crystal; space group; functional; calculated band-gap energy [eV]
monoclinic CuNaF3; No. 14; hybrid DFT (HSE06); 4.12